Calculated properties

r²SCAN run on MnPd7P2 (I4/mmm), (001) surface finished: E_surf = 1.17 J m-2
r2SCAN+rVV10 run on SrTh2As3(103) surface (Immm) finished: E_surf = 0.89 J m-2